DFT results

Formula & Space group & Functional & Result \\
\hline
Al$_{3}$Pu(BO$_{3}$)$_{4}$ & C2 & r²SCAN & hole mass 15° off [10−1] 27 m_e \\
magnesium molybdate & C2/c & r2SCAN+rVV10 & ∂E$_{g}$/∂p -57.0 meV/GPa; theoretical band gap volume deformation potential 2.35 eV; theoretical volume deformation potential of the minimum direct band gap 2.33 eV; incompressibility K 41.2 GPa \\